Computed values

CO2 in P4_2/mnm, No. 136, initialized in the P41212 phase
functional: LDA
remark: doubtful: it includes the strain energy of another functional's geometry
relative energy E_rel (reference: P42/mnm structure): -0.15 meV atom⁻¹